As–Cd pair (neutral atoms, isolated), lowest electronic state found, classical scattering by the repulsive part of the potential, Cd striking As at rest, by laboratory energy; scalar-relativistic r2SCAN (remark: not checked against measurements); nuclear stopping cross section (at 250 eV): 544 eV Å²; nuclear stopping cross section (at 750 eV): 1060 eV Å²; nuclear stopping cross section (at 2500 eV): 1950 eV Å²; nuclear stopping cross section (at 7501 eV): 3070 eV Å²
an isolated pair of neutral Mo and Os atoms, lowest electronic state found, classical scattering by the repulsive part of the potential, Mo striking Os at rest, by laboratory energy; scalar-relativistic r2SCAN (remark: not checked against measurements); nuclear stopping cross section (at 150 eV): 317 eV Å²; nuclear stopping cross section (at 451 eV): 653 eV Å²; nuclear stopping cross section (at 1504 eV): 1310 eV Å²; nuclear stopping cross section (at 4513 eV): 2200 eV Å²
an isolated pair of neutral Zr and Au atoms, lowest electronic state found, classical scattering by the repulsive part of the potential, Zr striking Au at rest, by laboratory energy; scalar-relativistic r2SCAN (remark: not checked against measurements); nuclear stopping cross section (at 146 eV): 326 eV Å²; nuclear stopping cross section (at 439 eV): 645 eV Å²; nuclear stopping cross section (at 1463 eV): 1260 eV Å²; nuclear stopping cross section (at 4389 eV): 2100 eV Å²
Si–Hf pair (neutral atoms, isolated), lowest electronic state found, classical scattering by the repulsive part of the potential, Hf striking Si at rest, by laboratory energy; scalar-relativistic r2SCAN (remark: not checked against measurements); nuclear stopping cross section (at 736 eV): 678 eV Å²; nuclear stopping cross section (at 2207 eV): 1240 eV Å²; nuclear stopping cross section (at 7355 eV): 2120 eV Å²; nuclear stopping cross section (at 22066 eV): 3240 eV Å²
Be–Au pair (neutral atoms, isolated), lowest electronic state found, classical scattering by the repulsive part of the potential, Au striking Be at rest, by laboratory energy; scalar-relativistic r2SCAN (remark: not checked against measurements); nuclear stopping cross section (at 2286 eV): 479 eV Å²; nuclear stopping cross section (at 6857 eV): 814 eV Å²; nuclear stopping cross section (at 22856 eV): 1260 eV Å²; nuclear stopping cross section (at 68567 eV): 1670 eV Å²
C–Pt pair (neutral atoms, isolated), lowest electronic state found, classical scattering by the repulsive part of the potential, C striking Pt at rest, by laboratory energy; scalar-relativistic r2SCAN (remark: not checked against measurements); nuclear stopping cross section (at 106 eV): 29.8 eV Å²; nuclear stopping cross section (at 318 eV): 56.2 eV Å²; nuclear stopping cross section (at 1062 eV): 95.7 eV Å²; nuclear stopping cross section (at 3185 eV): 134 eV Å²
Lu–Tl pair (neutral atoms, isolated), lowest electronic state found, classical scattering by the repulsive part of the potential, Lu striking Tl at rest, by laboratory energy; scalar-relativistic r2SCAN (remark: not checked against measurements); nuclear stopping cross section (at 186 eV): 533 eV Å²; nuclear stopping cross section (at 557 eV): 1040 eV Å²; nuclear stopping cross section (at 1856 eV): 2050 eV Å²; nuclear stopping cross section (at 5568 eV): 3600 eV Å²
an isolated pair of neutral I and Pt atoms, lowest electronic state found, classical scattering by the repulsive part of the potential, I striking Pt at rest, by laboratory energy; scalar-relativistic r2SCAN (remark: not checked against measurements); nuclear stopping cross section (at 165 eV): 450 eV Å²; nuclear stopping cross section (at 495 eV): 908 eV Å²; nuclear stopping cross section (at 1651 eV): 1770 eV Å²; nuclear stopping cross section (at 4952 eV): 2980 eV Å²
F–Re pair (neutral atoms, isolated), lowest electronic state found, classical scattering by the repulsive part of the potential, Re striking F at rest, by laboratory energy; scalar-relativistic r2SCAN (remark: not checked against measurements); nuclear stopping cross section (at 1080 eV): 528 eV Å²; nuclear stopping cross section (at 3240 eV): 991 eV Å²; nuclear stopping cross section (at 10801 eV): 1780 eV Å²; nuclear stopping cross section (at 32404 eV): 2640 eV Å²
H–Cu pair (neutral atoms, isolated), lowest electronic state found, classical scattering by the repulsive part of the potential, H striking Cu at rest, by laboratory energy; scalar-relativistic r2SCAN (remark: not checked against measurements); nuclear stopping cross section (at 102 eV): 2.23 eV Å²; nuclear stopping cross section (at 305 eV): 3.19 eV Å²; nuclear stopping cross section (at 1016 eV): 3.90 eV Å²; nuclear stopping cross section (at 3048 eV): 3.55 eV Å²
P–W pair (neutral atoms, isolated), lowest electronic state found, classical scattering by the repulsive part of the potential, W striking P at rest, by laboratory energy; scalar-relativistic r2SCAN (remark: not checked against measurements); nuclear stopping cross section (at 694 eV): 683 eV Å²; nuclear stopping cross section (at 2081 eV): 1270 eV Å²; nuclear stopping cross section (at 6935 eV): 2210 eV Å²; nuclear stopping cross section (at 20806 eV): 3390 eV Å²
Tc–La pair (neutral atoms, isolated), lowest electronic state found, classical scattering by the repulsive part of the potential, La striking Tc at rest, by laboratory energy; scalar-relativistic r2SCAN (remark: not checked against measurements); nuclear stopping cross section (at 242 eV): 587 eV Å²; nuclear stopping cross section (at 726 eV): 1200 eV Å²; nuclear stopping cross section (at 2419 eV): 2300 eV Å²; nuclear stopping cross section (at 7256 eV): 3750 eV Å²
C–Ag pair (neutral atoms, isolated), lowest electronic state found, classical scattering by the repulsive part of the potential, C striking Ag at rest, by laboratory energy; scalar-relativistic r2SCAN (remark: not checked against measurements); nuclear stopping cross section (at 111 eV): 49.1 eV Å²; nuclear stopping cross section (at 333 eV): 88.2 eV Å²; nuclear stopping cross section (at 1111 eV): 144 eV Å²; nuclear stopping cross section (at 3334 eV): 189 eV Å²
Mg–V pair (neutral atoms, isolated), lowest electronic state found, classical scattering by the repulsive part of the potential, V striking Mg at rest, by laboratory energy; scalar-relativistic r2SCAN (remark: not checked against measurements); nuclear stopping cross section (at 310 eV): 411 eV Å²; nuclear stopping cross section (at 929 eV): 665 eV Å²; nuclear stopping cross section (at 3096 eV): 988 eV Å²; nuclear stopping cross section (at 9288 eV): 1330 eV Å²
Cu–Ba pair (neutral atoms, isolated), lowest electronic state found, classical scattering by the repulsive part of the potential, Ba striking Cu at rest, by laboratory energy; scalar-relativistic r2SCAN (remark: not checked against measurements); nuclear stopping cross section (at 316 eV): 595 eV Å²; nuclear stopping cross section (at 948 eV): 1150 eV Å²; nuclear stopping cross section (at 3161 eV): 2180 eV Å²; nuclear stopping cross section (at 9483 eV): 3470 eV Å²
V–I pair (neutral atoms, isolated), lowest electronic state found, classical scattering by the repulsive part of the potential, I striking V at rest, by laboratory energy; scalar-relativistic r2SCAN (remark: not checked against measurements); nuclear stopping cross section (at 349 eV): 678 eV Å²; nuclear stopping cross section (at 1047 eV): 1240 eV Å²; nuclear stopping cross section (at 3491 eV): 2120 eV Å²; nuclear stopping cross section (at 10474 eV): 3290 eV Å²
Te–Pt pair (neutral atoms, isolated), lowest electronic state found, classical scattering by the repulsive part of the potential, Te striking Pt at rest, by laboratory energy; scalar-relativistic r2SCAN (remark: not checked against measurements); nuclear stopping cross section (at 165 eV): 450 eV Å²; nuclear stopping cross section (at 496 eV): 905 eV Å²; nuclear stopping cross section (at 1654 eV): 1750 eV Å²; nuclear stopping cross section (at 4962 eV): 2960 eV Å²
P–Au pair (neutral atoms, isolated), lowest electronic state found, classical scattering by the repulsive part of the potential, P striking Au at rest, by laboratory energy; scalar-relativistic r2SCAN (remark: not checked against measurements); nuclear stopping cross section (at 116 eV): 109 eV Å²; nuclear stopping cross section (at 347 eV): 209 eV Å²; nuclear stopping cross section (at 1157 eV): 373 eV Å²; nuclear stopping cross section (at 3472 eV): 568 eV Å²
Y–Ba pair (neutral atoms, isolated), lowest electronic state found, classical scattering by the repulsive part of the potential, Y striking Ba at rest, by laboratory energy; scalar-relativistic r2SCAN (remark: not checked against measurements); nuclear stopping cross section (at 165 eV): 465 eV Å²; nuclear stopping cross section (at 494 eV): 855 eV Å²; nuclear stopping cross section (at 1647 eV): 1510 eV Å²; nuclear stopping cross section (at 4942 eV): 2420 eV Å²
Zn–Cd pair (neutral atoms, isolated), lowest electronic state found, classical scattering by the repulsive part of the potential, Zn striking Cd at rest, by laboratory energy; scalar-relativistic r2SCAN (remark: not checked against measurements); nuclear stopping cross section (at 158 eV): 326 eV Å²; nuclear stopping cross section (at 474 eV): 620 eV Å²; nuclear stopping cross section (at 1582 eV): 1110 eV Å²; nuclear stopping cross section (at 4745 eV): 1780 eV Å²
F–Pt pair (neutral atoms, isolated), lowest electronic state found, classical scattering by the repulsive part of the potential, Pt striking F at rest, by laboratory energy; scalar-relativistic r2SCAN (remark: not checked against measurements); nuclear stopping cross section (at 1127 eV): 564 eV Å²; nuclear stopping cross section (at 3381 eV): 1050 eV Å²; nuclear stopping cross section (at 11268 eV): 1850 eV Å²; nuclear stopping cross section (at 33805 eV): 2750 eV Å²
Ru–Sn pair (neutral atoms, isolated), lowest electronic state found, classical scattering by the repulsive part of the potential, Ru striking Sn at rest, by laboratory energy; scalar-relativistic r2SCAN (remark: not checked against measurements); nuclear stopping cross section (at 185 eV): 485 eV Å²; nuclear stopping cross section (at 555 eV): 935 eV Å²; nuclear stopping cross section (at 1851 eV): 1740 eV Å²; nuclear stopping cross section (at 5554 eV): 2870 eV Å²
B–Ta pair (neutral atoms, isolated), lowest electronic state found, classical scattering by the repulsive part of the potential, Ta striking B at rest, by laboratory energy; scalar-relativistic r2SCAN (remark: not checked against measurements); nuclear stopping cross section (at 1774 eV): 469 eV Å²; nuclear stopping cross section (at 5322 eV): 825 eV Å²; nuclear stopping cross section (at 17739 eV): 1330 eV Å²; nuclear stopping cross section (at 53217 eV): 1820 eV Å²
Mn–Tc pair (neutral atoms, isolated), lowest electronic state found, classical scattering by the repulsive part of the potential, Mn striking Tc at rest, by laboratory energy; scalar-relativistic r2SCAN (remark: not checked against measurements); nuclear stopping cross section (at 156 eV): 254 eV Å²; nuclear stopping cross section (at 468 eV): 501 eV Å²; nuclear stopping cross section (at 1561 eV): 970 eV Å²; nuclear stopping cross section (at 4683 eV): 1530 eV Å²